First-principles data

Calculations on cleavage along the (210) plane of Ir (space group Fm-3m, no. 225) with r²SCAN (remark: this method missed its lab check; leaves out plastic flow and lattice trapping) yield a lowest mode-I Griffith critical stress intensity K_G among all crack-front directions of 1.98 MPa m^0.5 and a Griffith K_Ic for the toughest crack-front direction of 2.04 MPa m^0.5.